Computed values

PBE0-D3(BJ) gives gaseous AsH2(OH) a permanent dipole moment of 1.63 D, a HOMO energy level of -7.93 eV, a calculated HOMO–LUMO gap of 7.05 eV, a ZPVE of 76.5 kJ mol⁻¹, a S° at T = 298 K of 263 J/(mol K) and a harmonic frequency of the strongest IR band of 2137 cm⁻¹.
ωB97M-V without VV10//ωB97X-D3(BJ) gives gaseous GaCl2(OSiH3) (name: dichloro(siloxo)gallium) a permanent dipole moment of 0.47 D.
ωB97M-V without VV10//ωB97X-D3(BJ) predicts that gaseous SiHF3 (name: trifluorosilane) has a permanent dipole moment of 1.35 D and a mean static electronic polarizability volume α′ of 3.63 Å^3.
PBE0-D3(BJ) gives gaseous BH2(SiH3) a permanent dipole moment of 0.36 D, a HOMO energy level of -8.46 eV, a calculated HOMO–LUMO gap of 5.98 eV, a ZPVE of 113.7 kJ mol⁻¹, a S° at T = 298 K of 272 J/(mol K) and a harmonic frequency of the strongest IR band of 2212 cm⁻¹.
ωB97M-V without VV10//ωB97X-D3(BJ) predicts that gaseous In(NCO) (name: (isocyanato)indium) has a permanent dipole moment of 4.51 D.
PBE0-D3(BJ) gives gaseous ZnMe(dmae) (dmae: 2-dimethylaminoethoxo) a permanent dipole moment of 4.03 D, a HOMO energy level of -6.64 eV, a calculated HOMO–LUMO gap of 6.25 eV, a ZPVE of 472.4 kJ mol⁻¹, a S° at T = 298 K of 433 J/(mol K) and a harmonic frequency of the strongest IR band of 2999 cm⁻¹.
scalar-relativistic r²SCAN predicts that the Mo–Te pair (neutral atoms, isolated) (lowest electronic state found, positive when Te carries the partial positive charge) has a dipole moment at a separation of 1.4 Å of 1.13 D, a dipole moment at a separation of 1.5 Å of -0.07 D, a dipole moment at a separation of 1.6 Å of -0.58 D, a dipole moment at a separation of 1.8 Å of -1.71 D, a dipole moment at a separation of 2 Å of -2.41 D and a dipole moment at a separation of 2.2 Å of -3.10 D.
PBE0-D3(BJ) gives gaseous SiH2(PMe3) a permanent dipole moment of 5.33 D, a HOMO energy level of -5.42 eV, a calculated HOMO–LUMO gap of 4.93 eV, a ZPVE of 339.1 kJ mol⁻¹, a S° at T = 298 K of 381 J/(mol K) and a harmonic frequency of the strongest IR band of 1998 cm⁻¹.